Calculated properties

SiH2(NEt2)2 adsorbed on Ru(0001), with a quarter layer of O in hcp hollows (2×2), adsorbed as the whole molecule, 0.57 per square nanometre / r²SCAN+rVV10 (remark: partly dissociated, with a bond stretched by over 18%; at best metastable, as a reacted form is lower in r2SCAN+rVV10; a bond of the surface opens) / net QTAIM charge of the adsorbate: 0.46 e / work function change upon adsorption: -1.14 eV